First-principles data

Compound, System, Theory, B-N Wiberg bond order (bond to the leaving group), Intrinsic atomic orbital charge on the central B [e], Intrinsic atomic orbital charge on the leaving N [e], B-O Wiberg bond order (new bond)
the first intermediate in the aqueous cleavage of the B-N bond of B(NH2)2-NHB(NH2)2 (a cluster model of boron nitride) by water (helped by H3PO4), "3 further explicit waters, etchant at 1 mol/L, associative path; at this point: adduct", ωB97M-V/SMD//B3LYP-D4, 0.84, 0.77, -0.82, 0.79